Relaxed structures from a DFT study of Zn(C2H5)2 adsorbed on Mo(110) precovered with 10.7 O per nm²

They can include metastable forms and reference structures, such as a clean host or a free molecule. Learned potentials proposed many of the starting structures, and made any amorphous part.

A slab (C4H10Mo64O12Zn), relaxed in rev-vdW-DF2 with the first 32 atoms held:
91
Lattice="10.9074 0 0 -3.6358 10.2836 0 0 0 25" pbc="T T F"
Mo 0 0 6
Mo 2.727 0 6
Mo 5.454 0 6
Mo 8.181 0 6
Mo -0.909 2.571 6
Mo 1.818 2.571 6
Mo 4.545 2.571 6
Mo 7.272 2.571 6
Mo -1.818 5.142 6
Mo 0.909 5.142 6
Mo 3.636 5.142 6
Mo 6.363 5.142 6
Mo -2.727 7.713 6
Mo 0 7.713 6
Mo 2.727 7.713 6
Mo 5.454 7.713 6
Mo 0.909 1.285 8.226
Mo 3.636 1.285 8.226
Mo 6.363 1.285 8.226
Mo 9.089 1.285 8.226
Mo 0 3.856 8.226
Mo 2.727 3.856 8.226
Mo 5.454 3.856 8.226
Mo 8.181 3.856 8.226
Mo -0.909 6.427 8.226
Mo 1.818 6.427 8.226
Mo 4.545 6.427 8.226
Mo 7.272 6.427 8.226
Mo -1.818 8.998 8.226
Mo 0.909 8.998 8.226
Mo 3.636 8.998 8.226
Mo 6.363 8.998 8.226
Mo 5.458 0.012 10.446
Mo 3.649 5.144 10.439
Mo 2.747 7.742 10.436
Mo 7.273 10.239 10.447
Mo -0.878 2.527 10.476
Mo 1.857 2.548 10.462
Mo 4.525 2.576 10.477
Mo 7.273 2.557 10.494
Mo -1.759 5.096 10.504
Mo 0.975 5.111 10.463
Mo 6.381 5.122 10.486
Mo -2.688 7.662 10.476
Mo 0.053 7.693 10.497
Mo 5.465 7.706 10.468
Mo -0.893 10.274 10.458
Mo 4.546 10.281 10.465
Mo 4.657 6.524 12.645
Mo -1.769 8.796 12.629
Mo 0.929 0.946 12.699
Mo 9.149 1.197 12.726
Mo 3.608 1.293 12.674
Mo 6.371 1.379 12.672
Mo 0.121 3.537 12.689
Mo 5.496 3.962 12.671
Mo 2.777 4.069 12.738
Mo -0.691 6.157 12.738
Mo 7.42 6.353 12.737
Mo 2.058 6.549 12.663
Mo 6.424 8.898 12.717
Mo 0.903 9.045 12.677
Mo 3.651 9.09 12.732
Mo 8.322 3.79 12.75
O 1.902 2.426 13.691
O 0.969 5.135 13.728
O -0.416 7.938 13.809
O 10.465 0.244 13.94
O 7.643 0.443 13.915
O 9.619 2.82 13.944
O 6.779 2.991 13.883
O 8.749 5.421 13.935
O 5.91 5.555 13.878
O 7.773 7.995 13.905
O 2.235 8.128 13.903
O 4.959 8.087 13.908
H 0.309 10.258 14.709
Zn 4.059 2.761 14.935
H 3.369 5.374 15.071
C 4.069 0.816 15.428
C 3.593 4.529 15.74
H 6.228 0.58 15.796
H 3.107 0.785 15.974
H 1.517 4.033 16.218
H 4.56 4.783 16.208
C 5.271 0.528 16.334
C 2.457 4.29 16.729
H 1.557 9.801 16.767
H 5.324 1.245 17.167
H 2.265 5.205 17.316
H 2.684 3.485 17.444

A slab (C4H10Mo64O12Zn), relaxed in rev-vdW-DF2 with the first 32 atoms held:
91
Lattice="10.9074 0 0 -3.6358 10.2836 0 0 0 25" pbc="T T F"
Mo 0 0 6
Mo 2.727 0 6
Mo 5.454 0 6
Mo 8.181 0 6
Mo -0.909 2.571 6
Mo 1.818 2.571 6
Mo 4.545 2.571 6
Mo 7.272 2.571 6
Mo -1.818 5.142 6
Mo 0.909 5.142 6
Mo 3.636 5.142 6
Mo 6.363 5.142 6
Mo -2.727 7.713 6
Mo 0 7.713 6
Mo 2.727 7.713 6
Mo 5.454 7.713 6
Mo 0.909 1.285 8.226
Mo 3.636 1.285 8.226
Mo 6.363 1.285 8.226
Mo 9.089 1.285 8.226
Mo 0 3.856 8.226
Mo 2.727 3.856 8.226
Mo 5.454 3.856 8.226
Mo 8.181 3.856 8.226
Mo -0.909 6.427 8.226
Mo 1.818 6.427 8.226
Mo 4.545 6.427 8.226
Mo 7.272 6.427 8.226
Mo -1.818 8.998 8.226
Mo 0.909 8.998 8.226
Mo 3.636 8.998 8.226
Mo 6.363 8.998 8.226
Mo 0.011 7.713 10.434
Mo -0.886 2.551 10.474
Mo 1.827 2.57 10.491
Mo 4.543 2.57 10.48
Mo 7.288 2.559 10.473
Mo -1.783 5.137 10.468
Mo 0.922 5.131 10.452
Mo 3.659 5.123 10.456
Mo 6.371 5.125 10.454
Mo -2.679 7.686 10.471
Mo 2.753 7.686 10.453
Mo 5.509 7.679 10.48
Mo -3.592 10.254 10.502
Mo -0.878 10.273 10.47
Mo 1.83 10.277 10.459
Mo 4.574 10.259 10.469
Mo 8.172 3.716 12.636
Mo 1.849 6.462 12.584
Mo 1.078 8.985 12.645
Mo 3.815 8.995 12.626
Mo 1.02 1.206 12.721
Mo 6.442 1.228 12.723
Mo 9.191 1.161 12.722
Mo 3.734 1.257 12.729
Mo 2.702 3.846 12.749
Mo 5.475 3.796 12.72
Mo -0.788 6.324 12.712
Mo 7.37 6.266 12.71
Mo 4.598 6.397 12.702
Mo -1.626 8.919 12.714
Mo -0.054 3.841 12.752
Mo 6.544 8.889 12.755
O 2.349 0.249 13.897
O 10.518 0.245 13.907
O 5.031 0.27 13.915
O 7.747 0.286 13.907
O 9.463 2.82 13.878
O 1.283 2.89 13.898
O 4.045 2.912 13.914
O 6.808 2.88 13.901
O 5.946 5.457 13.884
O 3.08 5.574 13.876
O 7.993 7.839 13.864
O 5.046 8.038 13.885
C -0.522 5.38 14.775
H -0.819 6.476 14.829
Zn 2.326 8.094 14.941
H -1.422 4.814 15.053
H 1.486 5.685 15.633
C 0.547 5.152 15.833
H 0.789 4.083 15.915
H 4.684 9.233 16.567
H 6.982 0.093 16.759
H 0.171 5.483 16.816
C 2.736 8.274 16.853
C 3.735 9.405 17.095
H 3.128 7.295 17.173
H 1.779 8.445 17.369
H 3.964 9.494 18.171

A slab (C4H10Mo64O12Zn), relaxed in rev-vdW-DF2 with the first 32 atoms held:
91
Lattice="10.9074 0 0 -3.6358 10.2836 0 0 0 25" pbc="T T F"
Mo 0 0 6
Mo 2.727 0 6
Mo 5.454 0 6
Mo 8.181 0 6
Mo -0.909 2.571 6
Mo 1.818 2.571 6
Mo 4.545 2.571 6
Mo 7.272 2.571 6
Mo -1.818 5.142 6
Mo 0.909 5.142 6
Mo 3.636 5.142 6
Mo 6.363 5.142 6
Mo -2.727 7.713 6
Mo 0 7.713 6
Mo 2.727 7.713 6
Mo 5.454 7.713 6
Mo 0.909 1.285 8.226
Mo 3.636 1.285 8.226
Mo 6.363 1.285 8.226
Mo 9.089 1.285 8.226
Mo 0 3.856 8.226
Mo 2.727 3.856 8.226
Mo 5.454 3.856 8.226
Mo 8.181 3.856 8.226
Mo -0.909 6.427 8.226
Mo 1.818 6.427 8.226
Mo 4.545 6.427 8.226
Mo 7.272 6.427 8.226
Mo -1.818 8.998 8.226
Mo 0.909 8.998 8.226
Mo 3.636 8.998 8.226
Mo 6.363 8.998 8.226
Mo 2.723 0.009 10.435
Mo 1.839 10.277 10.44
Mo 4.566 10.259 10.448
Mo -0.866 2.546 10.48
Mo 1.831 2.532 10.466
Mo 4.53 2.575 10.486
Mo 7.266 2.562 10.463
Mo -1.776 5.121 10.488
Mo 0.963 5.117 10.457
Mo 3.655 5.121 10.484
Mo 6.372 5.14 10.47
Mo -2.705 7.701 10.49
Mo 0.017 7.715 10.473
Mo 2.746 7.695 10.482
Mo 5.459 7.71 10.472
Mo 7.264 10.277 10.467
Mo 6.383 1.25 12.563
Mo 8.272 3.848 12.628
Mo -1.815 8.95 12.648
Mo 3.688 1.248 12.653
Mo 9.083 1.24 12.705
Mo 0.167 3.852 12.684
Mo -0.747 6.311 12.724
Mo 1.903 6.412 12.656
Mo 4.679 6.432 12.707
Mo 7.368 6.397 12.727
Mo 6.365 8.913 12.718
Mo 0.861 8.976 12.657
Mo 0.951 1.079 12.769
Mo 2.781 3.93 12.759
Mo 5.66 3.868 12.814
Mo 3.606 9.009 12.752
O 2.262 2.241 13.791
O 5.079 2.238 13.82
O 9.626 2.914 13.808
O -0.495 7.985 13.845
O 10.425 0.303 13.905
O 7.618 0.412 13.893
O 8.706 5.427 13.889
O 3.207 5.484 13.891
O 5.974 5.468 13.942
O 2.164 8.044 13.857
O 7.749 8.044 13.886
O 4.934 8.066 13.932
H 0.24 4.774 14.731
H 0.947 3.436 15.719
H 6.97 3.62 15.75
C 0.376 4.379 15.787
Zn 9.401 3.92 16.186
H 2.139 5.614 16.231
H 7.777 1.241 16.29
C 7.578 3.402 16.648
C 1.117 5.43 16.602
H 0.586 6.394 16.601
C 7.415 1.935 17.064
H 6.357 1.684 17.249
H 7.201 4.078 17.432
H 1.209 5.102 17.65
H 7.967 1.71 17.989

A slab (C4H10Mo64O12Zn), relaxed in rev-vdW-DF2 with the first 32 atoms held:
91
Lattice="10.9074 0 0 -3.6358 10.2836 0 0 0 25" pbc="T T F"
Mo 0 0 6
Mo 2.727 0 6
Mo 5.454 0 6
Mo 8.181 0 6
Mo -0.909 2.571 6
Mo 1.818 2.571 6
Mo 4.545 2.571 6
Mo 7.272 2.571 6
Mo -1.818 5.142 6
Mo 0.909 5.142 6
Mo 3.636 5.142 6
Mo 6.363 5.142 6
Mo -2.727 7.713 6
Mo 0 7.713 6
Mo 2.727 7.713 6
Mo 5.454 7.713 6
Mo 0.909 1.285 8.226
Mo 3.636 1.285 8.226
Mo 6.363 1.285 8.226
Mo 9.089 1.285 8.226
Mo 0 3.856 8.226
Mo 2.727 3.856 8.226
Mo 5.454 3.856 8.226
Mo 8.181 3.856 8.226
Mo -0.909 6.427 8.226
Mo 1.818 6.427 8.226
Mo 4.545 6.427 8.226
Mo 7.272 6.427 8.226
Mo -1.818 8.998 8.226
Mo 0.909 8.998 8.226
Mo 3.636 8.998 8.226
Mo 6.363 8.998 8.226
Mo 0.01 7.714 10.434
Mo -0.886 2.551 10.474
Mo 1.826 2.569 10.49
Mo 4.543 2.569 10.48
Mo 7.287 2.558 10.474
Mo -1.783 5.137 10.468
Mo 0.922 5.131 10.452
Mo 3.659 5.123 10.455
Mo 6.37 5.125 10.454
Mo -2.679 7.685 10.471
Mo 2.753 7.686 10.453
Mo 5.509 7.679 10.48
Mo -3.592 10.253 10.501
Mo -0.878 10.273 10.47
Mo 1.83 10.276 10.46
Mo 4.574 10.26 10.47
Mo 8.171 3.715 12.636
Mo 1.847 6.459 12.582
Mo 1.082 8.985 12.648
Mo 3.815 8.995 12.626
Mo 1.02 1.206 12.719
Mo 6.443 1.228 12.726
Mo 9.19 1.16 12.723
Mo 3.735 1.257 12.729
Mo 2.701 3.845 12.748
Mo 5.474 3.795 12.72
Mo -0.791 6.326 12.712
Mo 7.367 6.264 12.71
Mo 4.597 6.396 12.701
Mo -1.624 8.922 12.712
Mo -0.055 3.842 12.754
Mo 6.546 8.889 12.755
O 2.35 0.25 13.896
O 10.52 0.245 13.906
O 5.031 0.27 13.917
O 7.748 0.285 13.912
O 9.463 2.82 13.879
O 1.283 2.889 13.896
O 4.044 2.912 13.915
O 6.808 2.881 13.901
O 5.944 5.457 13.885
O 3.079 5.574 13.874
O 8.001 7.833 13.861
O 5.049 8.037 13.883
C -0.531 5.369 14.772
H -0.769 6.479 14.828
Zn 2.346 8.075 14.941
H -1.46 4.848 15.047
H 1.493 5.557 15.621
C 0.524 5.087 15.832
H 0.694 4.006 15.929
H 4.843 7.219 16.538
H 0.172 5.456 16.811
H 3.643 5.945 16.813
C 2.813 7.978 16.846
C 3.931 6.968 17.099
H 3.113 9.003 17.115
H 1.895 7.736 17.403
H 4.198 6.945 18.17

A slab (C4H10Mo64O12Zn), relaxed in rev-vdW-DF2 with the first 32 atoms held:
91
Lattice="10.9074 0 0 -3.6358 10.2836 0 0 0 25" pbc="T T F"
Mo 0 0 6
Mo 2.727 0 6
Mo 5.454 0 6
Mo 8.181 0 6
Mo -0.909 2.571 6
Mo 1.818 2.571 6
Mo 4.545 2.571 6
Mo 7.272 2.571 6
Mo -1.818 5.142 6
Mo 0.909 5.142 6
Mo 3.636 5.142 6
Mo 6.363 5.142 6
Mo -2.727 7.713 6
Mo 0 7.713 6
Mo 2.727 7.713 6
Mo 5.454 7.713 6
Mo 0.909 1.285 8.226
Mo 3.636 1.285 8.226
Mo 6.363 1.285 8.226
Mo 9.089 1.285 8.226
Mo 0 3.856 8.226
Mo 2.727 3.856 8.226
Mo 5.454 3.856 8.226
Mo 8.181 3.856 8.226
Mo -0.909 6.427 8.226
Mo 1.818 6.427 8.226
Mo 4.545 6.427 8.226
Mo 7.272 6.427 8.226
Mo -1.818 8.998 8.226
Mo 0.909 8.998 8.226
Mo 3.636 8.998 8.226
Mo 6.363 8.998 8.226
Mo 4.566 2.558 10.414
Mo 6.395 5.16 10.446
Mo -0.89 10.26 10.426
Mo 5.451 0.006 10.479
Mo -0.87 2.549 10.485
Mo 1.873 2.52 10.475
Mo 7.287 2.554 10.467
Mo -1.77 5.119 10.477
Mo 0.961 5.093 10.506
Mo 3.677 5.119 10.486
Mo -2.714 7.708 10.468
Mo 0.025 7.692 10.469
Mo 2.748 7.698 10.477
Mo 5.452 7.721 10.486
Mo 4.551 10.279 10.464
Mo 7.261 10.275 10.456
Mo 0.937 1.101 12.6
Mo 6.294 1.33 12.575
Mo 2.987 3.757 12.641
Mo 8.349 3.877 12.635
Mo -1.828 8.848 12.636
Mo 0.856 8.887 12.648
Mo 9.049 1.276 12.748
Mo 5.741 3.953 12.682
Mo -0.79 6.319 12.718
Mo 1.938 6.324 12.736
Mo 4.652 6.427 12.735
Mo 7.386 6.403 12.72
Mo 6.361 8.949 12.725
Mo 3.525 1.096 12.846
Mo 0.24 3.732 12.804
Mo 3.588 9.008 12.753
O 4.678 2.616 13.719
O 7.533 0.442 13.884
O 10.462 0.352 13.872
O 9.598 2.91 13.869
O 0.531 5.386 13.924
O 3.26 5.353 13.88
O 8.688 5.438 13.897
O 5.991 5.494 13.941
O -0.511 7.988 13.874
O 2.18 8.038 13.886
O 7.711 8.048 13.912
O 4.931 8.072 13.926
H 4.029 0.167 14.614
Zn 1.915 2.369 14.84
C 3.268 0.771 15.225
H -1.95 9.556 15.563
H 3.934 1.433 15.81
H 0.17 3.72 16.105
C -1.139 10.07 16.096
H 2.247 5.199 16.182
C 1.148 3.324 16.409
H -0.468 9.289 16.493
C 2.077 4.411 16.93
H 2.051 0.308 16.955
H 0.988 2.513 17.139
H 3.06 4.018 17.232
H 1.635 4.896 17.819

A slab (C4H10Mo64O12Zn), relaxed in rev-vdW-DF2 with the first 32 atoms held:
91
Lattice="10.9074 0 0 -3.6358 10.2836 0 0 0 25" pbc="T T F"
Mo 0 0 6
Mo 2.727 0 6
Mo 5.454 0 6
Mo 8.181 0 6
Mo -0.909 2.571 6
Mo 1.818 2.571 6
Mo 4.545 2.571 6
Mo 7.272 2.571 6
Mo -1.818 5.142 6
Mo 0.909 5.142 6
Mo 3.636 5.142 6
Mo 6.363 5.142 6
Mo -2.727 7.713 6
Mo 0 7.713 6
Mo 2.727 7.713 6
Mo 5.454 7.713 6
Mo 0.909 1.285 8.226
Mo 3.636 1.285 8.226
Mo 6.363 1.285 8.226
Mo 9.089 1.285 8.226
Mo 0 3.856 8.226
Mo 2.727 3.856 8.226
Mo 5.454 3.856 8.226
Mo 8.181 3.856 8.226
Mo -0.909 6.427 8.226
Mo 1.818 6.427 8.226
Mo 4.545 6.427 8.226
Mo 7.272 6.427 8.226
Mo -1.818 8.998 8.226
Mo 0.909 8.998 8.226
Mo 3.636 8.998 8.226
Mo 6.363 8.998 8.226
Mo 1.844 2.522 10.434
Mo -0.909 10.282 10.428
Mo 5.459 0.008 10.46
Mo -0.863 2.543 10.488
Mo 4.529 2.574 10.47
Mo 7.27 2.562 10.484
Mo -1.76 5.118 10.496
Mo 0.973 5.108 10.47
Mo 3.67 5.133 10.475
Mo 6.385 5.139 10.47
Mo -2.706 7.693 10.477
Mo 0.021 7.708 10.486
Mo 2.746 7.702 10.491
Mo 5.456 7.715 10.469
Mo 4.557 10.268 10.464
Mo 7.258 10.265 10.456
Mo 6.345 1.272 12.592
Mo -1.82 8.895 12.641
Mo 0.896 0.991 12.685
Mo 3.57 1.275 12.654
Mo 9.059 1.256 12.743
Mo 0.238 3.729 12.66
Mo 8.328 3.853 12.65
Mo 2.883 4.014 12.718
Mo 1.913 6.419 12.679
Mo 7.389 6.393 12.722
Mo 4.702 6.456 12.715
Mo 6.365 8.908 12.717
Mo 0.849 8.988 12.667
Mo 5.671 3.896 12.799
Mo -0.722 6.279 12.754
Mo 3.6 9.02 12.762
O 1.937 2.489 13.659
O 4.971 2.284 13.791
O 9.668 2.928 13.823
O 10.391 0.279 13.919
O 7.587 0.426 13.909
O 8.739 5.425 13.89
O 3.235 5.54 13.919
O 5.998 5.471 13.944
O -0.489 7.981 13.854
O 7.741 8.034 13.9
O 2.155 8.057 13.866
O 4.933 8.082 13.946
H 0.449 1.703 15.784
H -1.783 7.238 16.07
H 6.639 6.559 16.196
H 1.919 1.732 16.78
C 0.819 1.777 16.816
H 7.709 5.266 16.752
C 7.371 6.295 16.973
C -2.356 7.266 17.01
H 0.551 2.786 17.179
Zn -2.9 9.13 17.265
C 0.212 0.686 17.698
H 10.018 0.718 17.658
H -1.658 7.021 17.828
H 6.835 6.261 17.934
H 0.498 0.825 18.755

A slab (Mo64O12), relaxed in rev-vdW-DF2 with the first 32 atoms held:
76
Lattice="10.9074 0 0 -3.6358 10.2836 0 0 0 25" pbc="T T F"
Mo 0 0 6
Mo 2.727 0 6
Mo 5.454 0 6
Mo 8.181 0 6
Mo -0.909 2.571 6
Mo 1.818 2.571 6
Mo 4.545 2.571 6
Mo 7.272 2.571 6
Mo -1.818 5.142 6
Mo 0.909 5.142 6
Mo 3.636 5.142 6
Mo 6.363 5.142 6
Mo -2.727 7.713 6
Mo 0 7.713 6
Mo 2.727 7.713 6
Mo 5.454 7.713 6
Mo 0.909 1.285 8.226
Mo 3.636 1.285 8.226
Mo 6.363 1.285 8.226
Mo 9.089 1.285 8.226
Mo 0 3.856 8.226
Mo 2.727 3.856 8.226
Mo 5.454 3.856 8.226
Mo 8.181 3.856 8.226
Mo -0.909 6.427 8.226
Mo 1.818 6.427 8.226
Mo 4.545 6.427 8.226
Mo 7.272 6.427 8.226
Mo -1.818 8.998 8.226
Mo 0.909 8.998 8.226
Mo 3.636 8.998 8.226
Mo 6.363 8.998 8.226
Mo 4.553 2.544 10.44
Mo -0.894 10.255 10.415
Mo 0.006 0.001 10.476
Mo -0.867 2.548 10.474
Mo 1.852 2.535 10.451
Mo 7.29 2.553 10.462
Mo -1.784 5.122 10.492
Mo 0.951 5.111 10.491
Mo 3.669 5.106 10.502
Mo 6.382 5.131 10.468
Mo -2.715 7.704 10.481
Mo 0.03 7.703 10.483
Mo 2.753 7.696 10.483
Mo 5.461 7.712 10.486
Mo 1.844 10.27 10.459
Mo 4.566 10.272 10.462
Mo 1.015 1.15 12.643
Mo 3.668 1.215 12.645
Mo 6.405 1.273 12.566
Mo 8.323 3.847 12.648
Mo 0.229 3.76 12.735
Mo 2.879 3.774 12.683
Mo 5.665 3.862 12.719
Mo -0.803 6.34 12.729
Mo 1.923 6.35 12.732
Mo 4.661 6.396 12.736
Mo 7.368 6.384 12.736
Mo -1.793 8.898 12.654
Mo 0.876 8.941 12.676
Mo 6.379 8.932 12.724
Mo 9.096 1.279 12.75
Mo 3.605 8.985 12.76
O 10.527 0.349 13.844
O 4.349 2.707 13.806
O 9.649 2.903 13.849
O 7.613 0.408 13.882
O 0.524 5.381 13.906
O 3.242 5.366 13.874
O 5.985 5.436 13.935
O 8.682 5.414 13.893
O -0.494 8.017 13.881
O 2.194 8.041 13.893
O 4.945 8.041 13.92
O 7.737 8.04 13.897
